Calculated properties

| Formula | Symmetry | Case | Theory | Remark | Result |
|---|---|---|---|---|---|
| SrCd6Zn4 | P-6m2, hexagonal | - | r2SCAN+rVV10+SOC | - | volume per atom 20.5 Å^3/atom |
| TiSi3O8 | P2/m, monoclinic | biaxially strained by +1.5% in the (001) plane | revTPSS | doubtful | me* 1.10 m₀ |
| Cs3Rb2AuSbP | R3m | - | DD-RSH-CAM | - | calculated direct band gap 2.047 eV |
| C4H15B11Br6Sn | P-1, triclinic | - | mTASK | - | calculated Eg 5.06 eV |
| Hf3Co2Pt2Si5 | Pmm2, orthorhombic | - | GGA-PBEsol | - | volume per atom 16.3 Å^3/atom |
| alpha-lithium nitride | - | - | HSE06+BSE | - | median energy of optical transitions 3.365 eV |
| Ti2P2O9 | P21/c, monoclinic | [010] axis strained by +1.6%, remaining dimensions unchanged | DD-RSH-CAM | - | calculated Eg 7.34 eV |
| V2IrCo | R-3m | - | HSE | not the ground state | calculated Eg 0.00 eV |
| AuCu I | - | biaxially strained by -3% in the (100) plane | DFT-LDA | - | N(E) within ~0.2 eV of EF 0.277 states/eV per atom; avg. Fermi velocity vF 11.37 10⁵ m/s |
| C8H8OS2 | P-1, triclinic | biaxially strained by +0.5% in the (001) plane | HSE06+D3(BJ) | - | calculated Eg 2.82 eV |
| Fe6InSb | P4/mmm | +3.6% biaxial strain in the (001) plane | r²SCAN | - | magnetization M 2.04 Bohr magnetons per atom |
| C26H8Br2F14N2O4 | P-1 | at 0.5 GPa | rVV10 | - | calculated direct band gap 1.720 eV |